Calculated properties

Formula & Symmetry & Case & Functional & Remark & Result \\
\hline
amorphous Ga-Zn oxide (Ga:Zn = 1:1) & - & O atom (bonded to 1 Ga and 2 Zn; 2.80 Å from the defect) at an O vacancy holding two H (charge 0; as two H on metals; the missing O was bonded to 1 Ga and 2 Zn; nearest metals Ga at 1.8 Å, Zn at 2.0 Å, Zn at 2.1 Å, Zn at 2.8 Å and Zn at 3.7 Å) & r2SCAN & such values missed their lab check; a learned potential made the glass & NQCC C_Q for ¹⁷O 5.13 MHz; electric field gradient asymmetry parameter 0.22 \\
HfZrO4 & Pc & vacancy of O next to a vacancy of Zr, on the O site with 1 Hf + 2 Zr neighbours at a mean 2.11 Å, net spin 1 μB at charge +1 and 0 μB at charge 0, in a metastable form at charge +1 & HSE06 & the carrier changes its orbital on the way; such barriers missed their lab check, and real ones can be far lower & classical barrier to electron trapping by the defect in charge state +1, from configuration-coordinate curves 1.72 eV; Marcus barrier height for electron trapping at the defect with charge +1 2.29 eV \\
Ge(100)-(2×1):H (one H per dimer atom) with 1.6 O per nm² adsorbed & - & removal of one surface atom as GeO(g), in-plane supercell area: 1.28 nm2 & HSE06//r²SCAN+rVV10 & not checked against measurements; a rebuilt layer, which a real surface needn't reach; an upper bound & energy required for removal at the least strongly held site found, any ligands being taken from the surface 3.73 eV \\
wurtzite GaN & No. 186 & defect pair of a Ca-on-Ga substitution and a Be-on-Ga substitution, ground-state configuration in each charge state & HSE06 & the pair may not be bound; not checked against measurements & formation enthalpy change ΔH$_f$ of the defect (q = -2, E$_F$ = E$_{VBM}$) at -1.5% hydrostatic volumetric strain 88 meV; formation enthalpy change ΔH$_f$ of the defect (q = -2, E$_F$ = E$_{VBM}$) at +1.5% hydrostatic volumetric strain -95 meV; change in defect formation energy at -2% biaxial strain in the (001) plane for charge state -2, with the Fermi level at the VBM 101 meV; change in defect formation energy at +2% biaxial strain in the (001) plane for charge state -2, with the Fermi level at the VBM -505 meV; ΔE$_{form}$ (-1% strain, uniaxial stress ∥ [100], q = -2, E$_F$ at VBM, most stable orientation) -64 meV; ΔE$_{form}$ (+1% strain, uniaxial stress ∥ [100], q = -2, E$_F$ at VBM, most stable orientation) -113 meV \\
Si$_{30}$B$_8$O$_{72}$ glass (a borosilicate with cation ratio B:Si = 4:15) & - & reaction B-O + H2 → B-H + H-O of one molecule with one B-O bond, in the product, at one 1.38 Å B–O bond picked for a low product, with the attacked B bonded to 3 O, and the leaving O to 2 B at 130° to the bond & r²SCAN+rVV10 & the glass is a bond-switching model & B–O distance (attacked atom to leaving atom) 2.69 Å; r(B_attacked–H_mol) for the molecule's attacking atom 1.20 Å; distance between the attacking H of the molecule and the transferred H 3.21 Å; distance between the leaving O and the transferred H 0.97 Å \\
amorphous indium zinc oxide with an atomic In:Zn ratio of 5:1 & - & O atom (bonded to 3 In and 1 Zn at 2.02 to 2.20 Å), pristine, quenched model 5 & r2SCAN & such values missed their lab check; a learned potential made the glass; the sign means little, as η is near 1 & NQCC C_Q for ¹⁷O -1.38 MHz; electric field gradient asymmetry parameter 0.94 \\
amorphous In-Ga-Zn-O (In:Ga:Zn = 5:1:6) & - & In atom (bonded to 5 O; 3.73 Å from the defect) at an O vacancy holding two H (charge +2; as one H on metal and a hydroxyl; the missing O was bonded to 4 Zn; nearest metals Zn at 1.9 Å, Zn at 1.9 Å, Zn at 2.0 Å, Zn at 2.0 Å and Ga at 3.6 Å) & HSE06 on r²SCAN geometries & such values missed their lab check, which had only other elements; a learned potential made the glass & ¹¹⁵In quadrupole coupling C_Q (eQV_zz/h) -272 MHz \\
GaSb & No. 216 & under uniaxial tension along [110], all other stress components relaxed & HSE06 on r²SCAN geometries & on a coarse k-mesh that may miss the band edges & band gap at the r2SCAN maximum stress 0.00 eV \\
Ru in place of Mo at the MoSi$_2$(110) (tetragonal) / TiN(111) (Ti-terminated) coincidence interface & - & Γ = 1/0.71 atoms/nm², 4:9 interface supercell, twisted by 0.1°, TiN lattice strained 0.9% and 0.6% & RPBE & not checked against measurements; an idealized interface, with no sites tried inside the TiN & energy change on moving the solute from a substitutional site in bulk MoSi$_2$ to the most stable segregation site -0.83 eV \\
gaseous Mg(NH2)(OtBu) & - & name: amido(tert-butoxo)magnesium & binary-encounter-Bethe (BEB) theory on G0W0 levels//ωB97X-D3(BJ) & not checked against measurements & energy of the electron-impact ionisation cross-section maximum 72 eV \\
TiO$_2$ in the anatase structure with 1 Ti vacancy accompanying 4 Ti-site P per 12 formula units & - & lowest-energy configuration found, relaxed to zero stress, space group P1, parent anatase axes with a ≤ b, single domain at 0 K and constant strain & r²SCAN+rVV10 with PBEsol's Born charges and ε∞ & this method missed its lab check; the anatase cell is partly reconstructed & large-signal ε$_r$ (E ∥ b, ±1 MV/cm) 26.7; ΔP$_b$ at 1 MV/cm (stiffer polarity) 2.17 μC/cm2; charged energy density for a b-axis field of 1 MV/cm with the dielectrically stiffer polarity 1.07 J/cm³; field-induced polarization at 1 MV/cm along b in the softer sense 2.37 μC/cm2; W$_{st}$ (1 MV/cm, E ∥ b, softer sense) 1.20 J/cm³ \\
niobium-doped β-Ga$_2$O$_3$ (C2/m) at a doping level of 6.3×10²⁰ cm⁻³ (1.67% of the gallium sites) & - & ordered neutral dopants, site CN = 6 (O neighbors), undoped-host lattice (r2SCAN), site sym. m, w/o SOC & TASK on r²SCAN geometries & not checked against measurements; dopant states pin the Fermi level, so the carrier count is an estimate & computed average energy of the spin-majority Nb d gap state, referenced to the valence-band maximum 3.79 eV; computed low-energy edge of the majority-spin niobium d level in the forbidden gap, referenced to the valence band top 3.78 eV; computed upper edge of the majority-spin Nb d in-gap level relative to the VBM 3.79 eV; majority-spin in-gap Nb d level occupation 100 %; Nb contribution to the Nb d level within the band gap, majority-spin channel 81 % \\